We ran PBE0 on La2Si3O9 (P63/m) and found that its total magnetic moment per atom is 0.00 μ_B/atom. When double perovskite Sr2CaUO6 is calculated with Boltzmann equation in r²SCAN, the relative coherence contribution to the lattice thermal conductivity at 300 K (BTE, r2SCAN) is 12.50 %, the max/min LTC anisotropy at 300 K (DFT-r2SCAN + BTE) is 1.18, the lowest principal lattice thermal conductivity at 300 K from the phonon Boltzmann equation with r2SCAN force constants is 2.73 W m⁻¹ K⁻¹, the mean relative phonon linewidth at 300 K (r2SCAN) is 3.4 % and the Tr(κ_L)/3 at 300 K from DFT (r2SCAN) and the Boltzmann transport equation is 2.96 W m⁻¹ K⁻¹. We ran strained cells' levels (r²SCAN, without spin-orbit coupling) on K2CuTaSe4 (Fddd) and found that its deformation potential constant E_1 for electrons is 0.6 eV. When Ga2Si2O7 (C2/c) is calculated with HSE06 hybrid DFT, the calculated band gap E_g is 5.98 eV. When B1 magnesium oxide is calculated with Boltzmann equation in r²SCAN, the relative coherence contribution to the lattice thermal conductivity at 300 K (BTE, r2SCAN) is 0.40 %, the max/min LTC anisotropy at 300 K (DFT-r2SCAN + BTE) is 1.00, the lowest principal lattice thermal conductivity at 300 K from the phonon Boltzmann equation with r2SCAN force constants is 58.16 W m⁻¹ K⁻¹, the mean phonon Γ/ω at 300 K (r2SCAN BTE) is 0.72 % and the lattice thermal conductivity (κ_xx + κ_yy + κ_zz)/3 at 300 K in r2SCAN is 58.2 W m⁻¹ K⁻¹. In the lab, MgO (Fm-3m) shows a thermal conductivity of 40 W/(m K) (ceramic, 293 K, dense). We ran r2SCAN meta-GGA on TiFeAs (P-62m) and found that its maximum magnetic moment on an individual atom is 2.19 μB, its saturation magnetisation μ_0M_s is 0.00 T, its magnitude of the spin polarisation P at the Fermi energy is 0.00 % and its lowest energy among non-FM spin configurations, referenced to FM is -85 meV per magnetic atom. We ran r²SCAN+rVV10 on GaS2 (P-1) and found that its BTE-calculated LTC along the a axis at 300 K using r2SCAN is 11.16 W m⁻¹ K⁻¹, its κ_L along b at 300 K (r2SCAN, phonon BTE) is 1.52 W m⁻¹ K⁻¹, its phonon thermal conductivity along the c axis at 300 K from r2SCAN Boltzmann transport calculations is 7.33 W m⁻¹ K⁻¹, its cutoff MFP giving half of the total lattice thermal conductivity at 300 K by the BTE with the r2SCAN meta-GGA is 29.7 nm, its mean κ_lat at 300 K with no phonon–isotope scattering (r2SCAN phonon BTE) is 6.68 W m⁻¹ K⁻¹ and its Γ_4ph/Γ_total of heat-carrying phonons at 300 K (r2SCAN, BTE) is 15.6 %. We ran Boltzmann equation in PET-OMat, on a structure that the potential relaxed and DFT didn't on nickel orthotellurate (Ni3TeO6) (Ia-3) (temperature: 300) and found that its average lattice thermal conductivity at 300 K from the Boltzmann transport equation with a machine-learned potential is 5.62 W m⁻¹ K⁻¹, its lattice thermal conductivity along the most conductive direction at 300 K from the Boltzmann transport equation with a machine-learned potential is 5.62 W m⁻¹ K⁻¹, its smallest eigenvalue of κ_lat (ML potential, phonon BTE, T = 300 K) is 5.62 W m⁻¹ K⁻¹, its κ_L,max/κ_L,min at 300 K (MLIP, BTE) is 1.00, its mean phonon thermal conductivity κ_ph at 300 K for isotopically pure material (Boltzmann transport, machine-learned force field) is 5.64 W m⁻¹ K⁻¹ and its average phonon linewidth as a percentage of frequency at 300 K from a BTE calculation with a machine learning potential (MLP) is 2.88 %. We ran Boltzmann equation in r²SCAN on Ba6ZrO8 (Fm-3m) and found that its proportion of the phonon thermal conductivity due to interband tunnelling at 300 K in r2SCAN is 21.29 %, its max/min LTC anisotropy at 300 K (DFT-r2SCAN + BTE) is 1.00, its lowest principal lattice thermal conductivity at 300 K from the phonon Boltzmann equation with r2SCAN force constants is 1.80 W m⁻¹ K⁻¹, its mean relative phonon linewidth at 300 K (r2SCAN) is 6.3 % and its Tr(κ_L)/3 at 300 K from DFT (r2SCAN) and the Boltzmann transport equation is 1.80 W m⁻¹ K⁻¹. When CaCu4P2 (P21/c) (spin-orbit: if heavy) is calculated with anisotropic Eliashberg theory in r²SCAN, the superconducting transition temperature from anisotropic Eliashberg theory in r2SCAN, including any correction for spin-orbit coupling is 0.0 K. When a (10-1) slab of Sc3AsTe2 (C2/m) is calculated with r2SCAN meta-GGA, the surface energy γ is 0.50 J m⁻². When Ag2HgSiSe3S (Cm) is calculated with HSE06 hybrid DFT, the mean atomic volume is 25.1 Å³/atom.